Computed values

crystal & symmetry & case & theory & remark & result \\
\hline
L12 TiPt3 & Pm-3m & Zr substituting for Ti, 25% Zr & HISS & - & density of states within about 0.4 eV of the Fermi level 0.235 states/eV per atom \\
TiCu$_2$Al$_4$ & R3m, No. 160 & substitutional Sc on the Ti site, on 1 of 4 sublattice sites & HISS & - & density of states within about 0.4 eV of the Fermi level 0.349 states/eV per atom \\
Sc$_4$CNS$_2$ & P2/m, No. 10 & - & r2SCAN+D3(BJ) & - & density of states within about 0.4 eV of the Fermi level 0.244 states/eV per atom \\
inverse Heusler Mn$_2$CoSb & - & neutral Sb-on-Co antisite defect, supercell size: 32 atoms & DFT (r2SCAN) & doubtful: the run may have ended in a false, metastable or unconverged electronic or spin state & density of states within about 0.4 eV of the Fermi level 0.695 states/eV per atom; spin polarisation near the Fermi level -35.41 %; net spin moment of the cell 57.02 μB; largest spin moment on one atom 3.635 μB \\
ScRu$_2$CoGa$_4$ & R$\bar{3}$m, No. 166 & substitutional Fe on the Co site, on 1 of 4 sublattice sites & DFT (r2SCAN) & - & density of states within about 0.4 eV of the Fermi level 0.472 states/eV per atom \\
Ru$_5$Rh & R32, No. 155 & neutral C interstitial defect, supercell size: 24 atoms & DFT (r2SCAN) & - & density of states within about 0.4 eV of the Fermi level 0.852 states/eV per atom \\
Sc$_8$As$_3$Te$_4$S & R$\bar{3}$m, No. 166 & - & DFT (PBEsol) & - & density of states within about 0.4 eV of the Fermi level 0.458 states/eV per atom \\
Hf3PtS4Te4 & P2/m & - & rVV10 & - & density of states within about 0.4 eV of the Fermi level 0.323 states/eV per atom; shear modulus (Hill average) 16.00 GPa; Young's modulus (Hill average) 40.11 GPa; Poisson's ratio (Hill average) 0.254 \\